DFT results

Crystal & Space group & Method & Result \\
\hline
ErCr6Ge6 & Amm2 & r2SCAN & C$_{11}$ 268 GPa; C$_{12}$ 42.4 GPa; C$_{13}$ 49.3 GPa; C$_{22}$ 161 GPa; C$_{23}$ 17.9 GPa; C$_{33}$ 169 GPa \\
GdAl$_{3}$C$_{3}$ & P6$_{3}$/mmc & r2SCAN & C$_{11}$ 352 GPa; C$_{12}$ 81.8 GPa; C$_{13}$ 70.2 GPa; C$_{33}$ 332 GPa; C$_{44}$ 150 GPa \\
Sc$_{3}$Co$_{2}$Ru & P4/mmm & r2SCAN & C$_{11}$ 220 GPa; C$_{12}$ 55.7 GPa; C$_{13}$ 59.0 GPa; C$_{33}$ 223 GPa; C$_{44}$ 52.4 GPa; C$_{66}$ 59.9 GPa \\
SrCuAlS3 & P21/m & r2SCAN & C$_{46}$ 1.7 GPa \\
Y$_{2}$ScIn$_{3}$ & P4/mmm & r2SCAN & C$_{11}$ 73.2 GPa; C$_{12}$ 59.6 GPa; C$_{13}$ 57.4 GPa; C$_{33}$ 80.2 GPa; C$_{44}$ 52.4 GPa; C$_{66}$ 50.6 GPa \\
SrRuSn$_{2}$ & P2$_{1}$/m & r2SCAN & C$_{11}$ 124 GPa; C$_{12}$ 42.3 GPa; C$_{13}$ 52.7 GPa; C$_{22}$ 113 GPa; C$_{23}$ 58.8 GPa; C$_{33}$ 103 GPa \\
Ni$_{7}$Ge$_{3}$ & C2/m & r2SCAN & C$_{44}$ 90.3 GPa; C$_{55}$ 38.6 GPa; C$_{66}$ 91.6 GPa; C$_{15}$ 6.6 GPa; C$_{25}$ 27.7 GPa; C$_{35}$ -13.4 GPa \\
MgTaPd$_{6}$ & P4/mmm & r2SCAN & C$_{11}$ 241 GPa; C$_{12}$ 151 GPa; C$_{13}$ 139 GPa; C$_{33}$ 224 GPa; C$_{44}$ 102 GPa; C$_{66}$ 106 GPa \\
LiNd$_{2}$HO$_{3}$ & Immm & r2SCAN & C$_{44}$ 101 GPa; C$_{55}$ 79.8 GPa; C$_{66}$ 81.2 GPa \\
cadmium diphosphide & I4$_{1}$22 & r2SCAN & C$_{11}$ 64.4 GPa; C$_{12}$ 45.4 GPa; C$_{13}$ 37.6 GPa; C$_{33}$ 115 GPa; C$_{44}$ 41.4 GPa; C$_{66}$ 42.5 GPa \\
Sr$_{3}$IrO$_{6}$ & P1 & r2SCAN & C$_{24}$ 1.9 GPa; C$_{25}$ 10.7 GPa; C$_{26}$ -0.3 GPa; C$_{34}$ -5.7 GPa; C$_{35}$ 9.7 GPa; C$_{36}$ 0.9 GPa \\
PtIn$_{6}$Ge$_{2}$O$_{9}$ & Fm$\bar{3}$m & r2SCAN & C$_{11}$ 192 GPa; C$_{12}$ 114 GPa; C$_{44}$ 72.2 GPa \\
HfV$_{6}$Ge$_{6}$ & P6/mmm & r2SCAN & C$_{11}$ 318 GPa; C$_{12}$ 90.2 GPa; C$_{13}$ 81.9 GPa; C$_{33}$ 331 GPa; C$_{44}$ 113 GPa \\
TaNb2Te6 & C2/m & r2SCAN+rVV10 & C$_{11}$ 50.2 GPa; C$_{12}$ 28.2 GPa; C$_{13}$ 22.9 GPa; C$_{22}$ 105 GPa; C$_{23}$ 23.3 GPa; C$_{33}$ 107 GPa \\
Cu$_{2}$InF$_{8}$ & C2/m & r2SCAN & C$_{44}$ 30.1 GPa; C$_{55}$ 19.5 GPa; C$_{66}$ 30.4 GPa; C$_{15}$ -20.4 GPa; C$_{25}$ 7.5 GPa; C$_{35}$ -2.6 GPa \\
CH2N6O2 & P-1 & r2SCAN+rVV10 & C$_{11}$ 39.3 GPa; C$_{12}$ 13.0 GPa; C$_{13}$ 9.6 GPa; C$_{22}$ 19.9 GPa; C$_{23}$ 11.2 GPa; C$_{33}$ 20.8 GPa \\